First-principles data

We ran r2SCAN+SOC on CsCeO₅As (C2/c, #15) and found that its SOC-induced valence-band spin splitting is 0.00 meV, its valence-band spin-splitting coefficient α is 0.00 eV Å, its spin-orbit-induced spin splitting in the conduction band is 0.00 meV and its linear spin-splitting coefficient of the conduction band is 0.00 eV Å.

When NbHTeS (R3m) is calculated with r2SCAN+SOC, the SOC-induced valence-band spin splitting is 190 meV and the spin-orbit-induced spin splitting in the conduction band is 20 meV.

When CsSbP₂S₇ (C2, #5) is calculated with r2SCAN+SOC, the SOC-induced valence-band spin splitting is 12 meV, the spin-orbit-induced spin splitting in the conduction band is 48 meV and the linear spin-splitting coefficient of the conduction band is 0.30 eV Å.

We ran r2SCAN+SOC on ZrSc₂Cs₂Te₆ (C2/m, #12) and found that its SOC-induced valence-band spin splitting is 0.00 meV, its valence-band spin-splitting coefficient α is 0.00 eV Å, its spin-orbit-induced spin splitting in the conduction band is 0.00 meV and its linear spin-splitting coefficient of the conduction band is 0.00 eV Å.

When OsYH₅ (Cmcm, #63) is calculated with r2SCAN+SOC, the SOC-induced valence-band spin splitting is 0.00 meV, the valence-band spin-splitting coefficient α is 0.00 eV Å, the spin-orbit-induced spin splitting in the conduction band is 0.00 meV and the linear spin-splitting coefficient of the conduction band is 0.00 eV Å.

We ran r2SCAN+SOC on RhAsCl₂ (P3m1, #156) and found that its SOC-induced valence-band spin splitting is 51 meV and its spin-orbit-induced spin splitting in the conduction band is 23 meV.

We ran r2SCAN+SOC on YF3 (P63cm) and found that its SOC-induced valence-band spin splitting is 0.00 meV, its spin-orbit-induced spin splitting in the conduction band is 39 meV and its linear spin-splitting coefficient of the conduction band is 0.05 eV Å.

We ran r2SCAN+SOC on C₃H₇CdCl₂NO₂ (Pna2₁, #33) and found that its SOC-induced valence-band spin splitting is 1 meV and its spin-orbit-induced spin splitting in the conduction band is 0.00 meV.

When Cs3Ca2SnCl9 (P-3m1) is calculated with r2SCAN+SOC, the SOC-induced valence-band spin splitting is 0.00 meV, the valence-band spin-splitting coefficient α is 0.00 eV Å, the CB split-off energy is 0.37 eV, the spin-orbit-induced spin splitting in the conduction band is 0.00 meV and the linear spin-splitting coefficient of the conduction band is 0.00 eV Å.

When BeY₂O₄ (Pnma, #62) is calculated with r2SCAN+SOC, the SOC-induced valence-band spin splitting is 0.00 meV, the valence-band spin-splitting coefficient α is 0.00 eV Å, the spin-orbit-induced spin splitting in the conduction band is 0.00 meV and the linear spin-splitting coefficient of the conduction band is 0.00 eV Å.

We ran r2SCAN+SOC on Bi₂Ir₂TiZr (Pm, #6) and found that its SOC-induced valence-band spin splitting is 0.00 meV and its spin-orbit-induced spin splitting in the conduction band is 0.00 meV.

We ran r2SCAN+SOC on Zr2Pd2GaBi (I-42d) and found that its SOC-induced valence-band spin splitting is 0.00 meV, its spin-orbit-induced spin splitting in the conduction band is 15 meV and its linear spin-splitting coefficient of the conduction band is 0.36 eV Å.

When ZnMg₂TeO₆ (R3, #146) is calculated with r2SCAN+SOC, the SOC-induced valence-band spin splitting is 5 meV and the spin-orbit-induced spin splitting in the conduction band is 0.00 meV.

We ran r2SCAN+SOC on NiTiSnS3 (P21/m) and found that its SOC-induced valence-band spin splitting is 0.00 meV, its valence-band spin-splitting coefficient α is 0.00 eV Å, its spin-orbit-induced spin splitting in the conduction band is 0.00 meV and its linear spin-splitting coefficient of the conduction band is 0.00 eV Å.

When C₅H₉N₃O (P2₁/c, #14) is calculated with r2SCAN+SOC, the SOC-induced valence-band spin splitting is 0.00 meV, the valence-band spin-splitting coefficient α is 0.00 eV Å, the spin-orbit-induced spin splitting in the conduction band is 0.00 meV and the linear spin-splitting coefficient of the conduction band is 0.00 eV Å.

We ran r2SCAN+SOC on Ca2Ge (Fm-3m) and found that its SOC-induced valence-band spin splitting is 0.00 meV, its valence-band spin-splitting coefficient α is 0.00 eV Å, its spin-orbit-induced spin splitting in the conduction band is 0.00 meV and its linear spin-splitting coefficient of the conduction band is 0.00 eV Å.